rev-vdW-DF2 gives atomic Cl adsorbed on Al/Cu-terminated θ-CuAl2(101) (remark: this method missed its lab check) an adsorbate binding energy (negative = attractive) of -3.82 eV and an energy of formation from HCl(g) and H2(g) of -1.55 eV.
rev-vdW-DF2 predicts that acac dissociation from adsorbed Al(acac)(CH3) to Al(CH3)* + acac* on Mo(111) (acac: acetylacetonate) (remark: this method missed its lab check) has an Ea from the adsorbed reactant of 1.64 eV.
r²SCAN+rVV10 predicts that layered hexagonal (held flat) Al0.67Sc0.33N with P on 4.17% of the anion sites (stress-free, one quasi-random Al32Sc16P2N46 cell) has an effective coordination number (ECN) of P of 4.9 and a mean interatomic distance from P to its bonded neighbors of 2.384 angstrom.
r2SCAN predicts that a Ga atom (with a share of the trapped electrons; neighbours O at 1.86, 1.88 and 2.00 Å; nearest metal Zn at 2.44 Å; 4.07 Å from the defect) at interstitial H (charge -1; as a hydroxyl; nearest metals Zn at 2.4 Å, In at 2.7 Å, In at 3.1 Å, Ga at 3.1 Å and Ga at 3.2 Å) in amorphous In-Ga-Zn oxide (In:Ga:Zn = 4:1:1) (remark: a learned potential made the glass; it may ionize in a larger cell; metals trap two of the electrons, and in HSE06 such forms are almost never as stable as charge +1; includes a lasting rearrangement of the glass) has a defect-induced increase in the s-electron population of the atom's sphere of 0.15.
transition-state theory on PBE0-D3(BJ) gives the gas-phase reaction TaMe5 + HF → TaMe4F + CH4 (remark: not checked against measurements; the reactants first form a complex; the barrier from the reactants' complex may be much higher) a log10(k′/s⁻¹), with k′ the pseudo-first-order rate constant at 100 Pa co-reactant and 200 °C of 3.0, a log10(k′/s⁻¹), with k′ the pseudo-first-order rate constant at 100 Pa co-reactant and 300 °C of 2.9 and a log10(k′/s⁻¹), with k′ the pseudo-first-order rate constant at 100 Pa co-reactant and 400 °C of 2.8.
r2SCAN gives an O atom (bonded to 1 Ga and 2 Zn; 2.89 Å from the defect) at an O vacancy holding two H (charge +2; as one H on metal and a hydroxyl; the missing O was bonded to 1 Ga and 3 Zn; nearest metals Zn at 1.7 Å, Zn at 2.0 Å, Zn at 2.9 Å, Ga at 3.0 Å and Zn at 3.1 Å) in amorphous oxide of Ga and Zn in the atomic ratio 1:2 (remark: not checked against measurements; a learned potential made the glass; includes a lasting rearrangement of the glass; without the cell's charged background, about 0.2 eV higher per unit of positive charge; with the core hole its sign may differ) an initial-state contribution to the O 1s binding energy shift from the average over O atoms in the defect-free film of -0.21 eV and an O 1s binding energy shift without final-state effects, relative to the same atom in the absence of the defect of 0.19 eV.
DD-r²SCAN gives the point defect Y(In) in bixbyite indium oxide [Ia-3, cubic] (In site with O coordination number 6 and average bond distance 2.19 Å, supercell moment 1 μB for charge +1, 0 μB for charge 0) (remark: from an extrapolated curve; such values missed their lab check) a reorganization energy in charge state +1, from the optimized geometry of charge state 0 of 1.03 eV and a HR factor, q = +1, starting at the q = 0 geometry of 35.
BEEF-vdW on rev-vdW-DF2 geometries gives an ordered monolayer of the thiol C11H24OS (R-SH → RS* + ½ H2, R = 11-hydroxyundecyl) on bare Rh(111) (5.36 molecules per nm², 1 per cell) (remark: not checked against measurements) an energy of reaction per attached molecule starting from the unfunctionalised substrate and the gas (negative if downhill) of -2.29 eV and a WF of the uncoated surface of 5.36 eV.
r²SCAN on HSE06 geometries gives substitutional Mn in diamond (carbon) (charge 0, spin 1/2, about D2d symmetry, nucleus: C with 4 C at 1.51 to 1.55 Å, 2.56 Å from the atom with the most spin, mean of 8 alike) a Voronoi spin population of the atom of 0.004 electrons.
ωB97X-D3(BJ) predicts that the transition state of the gas-phase ligand exchange SiH2I2 + SiH2I2 → SiHI3 + SiH3I (singlet reaction channel) has a bond-breaking Si···H distance of 1.59 angstrom, a Si-H Mayer bond order (breaking bond) of 0.48, a bond-breaking Si···I distance of 2.75 angstrom, a Si-I Mayer bond order (breaking bond) of 0.63, a bond-forming Si···I distance of 2.85 angstrom and a Mayer bond index for the forming Si-I bond of 0.54.
HSE06 ΔSCF on r²SCAN geometries gives an O atom (neighbours Zn at 1.99 Å (which has 4 O), Zn at 2.02 Å (5 O), In at 2.09 Å (5 O), In at 2.11 Å (6 O); 2.61 Å from the defect) at an O vacancy holding one H (charge +1; as H on metal; the missing O was bonded to 1 In and 2 Ga; nearest metals Ga at 1.6 Å, Ga at 2.8 Å, In at 2.8 Å, In at 2.9 Å and Zn at 3.2 Å) in amorphous In-Ga-Zn oxide (In:Ga:Zn = 1:2:1) (remark: not checked against measurements; a learned potential made the glass; without the cell's charged background, about 0.2 eV higher per unit of positive charge) an EB(O 1s) − ⟨EB(O 1s, defect-free film)⟩ of -0.40 eV.
r²SCAN+rVV10 predicts that the reaction SiCl4 → SiCl3* + Cl* (dissociative adsorption) on bare TiN(100) (1.16 nm² cell) (remark: this method missed its lab check on barriers) has an activation barrier from the adsorbed state of 0.25 eV, a transition state energy with respect to the isolated reactants of -1.93 eV and a ΔE‡_rev of 0.52 eV.